First-principles data

aqueous [CrCl2(OH)3(H2O)]²⁻, octahedral, quartet by B3LYP-D4/C-PCM with no outer waters → shortest Cr–Cl bond distance 2.472 Å, longest Cr–Cl bond 2.513 Å, length of the shortest Cr–OH bond 1.925 Å, longest Cr–OH bond length 1.937 Å, Cr–OH₂ distance 2.202 Å
aqueous [CrCl2(OH)2(H2O)2]⁻, octahedral, quartet by B3LYP-D4/C-PCM with no outer waters → shortest Cr–Cl bond distance 2.397 Å, longest Cr–Cl bond 2.402 Å, Cr–OH bond length 1.903 Å, shortest Cr–OH2 bond length 2.146 Å, maximum Cr–O(water) bond length 2.166 Å